| formula | space group | case | method | remark | result |
|---|---|---|---|---|---|
| C$_{16}$H$_{10}$ZnN$_4$O$_2$ | P$\bar{1}$ | external pressure of 1 GPa | HSE06+D3(BJ) | doubtful: the cell isn't fully relaxed | calculated smallest direct gap 3.367 eV; hole mass (harmonic mean over directions) 1.982 m_e |
| InTlF6 | R-3 | - | r2SCAN | - | calculated smallest direct gap 3.438 eV |
| BiCl$_5$ | P6$_3$/mmc | - | PBE0 | - | calculated smallest direct gap 2.508 eV |
| FGaSe | C2/m | - | r2SCAN+D3(BJ) | - | calculated smallest direct gap 2.510 eV |
| ordered CdSe$_{0.5}$Te$_{0.5}$ | P$\bar{4}$m2 | - | PBEsol | - | calculated smallest direct gap 0.402 eV |
| Be$_2$S$_3$Te$_2$Zn$_3$ | R3m | - | HSE06 | - | calculated smallest direct gap 1.498 eV; hole mass (harmonic mean over directions) 0.310 m_e |
| Pb$_2$SnSrTe$_4$ | P4/mmm | [110]–[001] shear strain: +1.5% | PBEsol | - | calculated smallest direct gap 0.766 eV |
| Ba$_3$CaHf$_2$O$_8$ | P$\bar{3}$m1 | - | r2SCAN0 | - | calculated smallest direct gap 6.312 eV |
| CaSeO3 | P21/c | +1.5% biaxial strain in the (010) plane, other dimensions held | r2SCANh | - | calculated smallest direct gap 5.766 eV |
| C$_8$O$_4$Te$_2$ | Pca2$_1$ | - | r2SCAN+D3(BJ) | - | calculated smallest direct gap 1.447 eV |
| R-13 | Cmc2$_1$ | external pressure of 4.5 GPa | r2SCAN+D3(BJ) | - | calculated smallest direct gap 7.208 eV |
| Al$_4$HfO$_{10}$Zr | Amm2 | - | SCAN | - | calculated smallest direct gap 5.560 eV |
| Br$_2$Cl$_2$I$_2$Rb$_2$Te | C2/m | - | HSE06 | - | calculated smallest direct gap 2.867 eV; hole mass (harmonic mean over directions) 1.263 m_e |
| caesium lead iodide | Cmcm | (001) biaxial strain, ε$_∥$ = +1.6%, ε$_⊥$ = 0 | WC | - | calculated smallest direct gap 2.250 eV |
| C$_3$H$_{12}$AlN | R3m | external pressure of 2 GPa | HISS | - | calculated smallest direct gap 7.438 eV |
| C14H8Se2 | Pbca | at 2 GPa | HISS | - | calculated smallest direct gap 3.287 eV; hole mass (harmonic mean over directions) 1.109 m_e |
| CsNa2VSe4 | I-42m | - | HSE06 | - | calculated smallest direct gap 2.031 eV; hole mass (harmonic mean over directions) 1.141 m_e |
| ordered SnTe$_{0.125}$Se$_{0.875}$ | Cm | with the lattice vectors of Sn$_8$TeS$_7$ | HSE06 | - | calculated smallest direct gap 0.882 eV |
| Br$_2$Ca$_2$HgO$_2$ | C2/m | - | HSE06 | - | calculated smallest direct gap 4.607 eV |
| potassium uranate | I4/mmm | +3% isotropic strain within the (100) plane | DSH | - | calculated smallest direct gap 6.318 eV |
| pseudocubic Si3P4 | P-43m | - | HSE06+D3(BJ) | - | calculated smallest direct gap 1.123 eV |
| C9H5N | P-1 | at 0.5 GPa | SCC-DFTB+LJ (tight binding) | - | calculated smallest direct gap 3.690 eV |
| C$_8$H$_6$O$_2$ | P2$_1$/c | - | TPSSh | - | calculated smallest direct gap 3.537 eV |
| carbon diselenide | Pbcn | external pressure of 2 GPa | DD-RSH-CAM | - | calculated smallest direct gap 3.171 eV |